Calculated properties

gaseous C2H5 (name: ethyl radical) was studied in ωB97M-V//ωB97X-D3(BJ), where its C 2p component of the MO emptied upon vertical ionization equals 88 %, its H 1s component of the MO emptied upon vertical ionization equals 11 % and its root-mean-square radius of the orbital emptied on vertical ionisation equals 1.3 Å.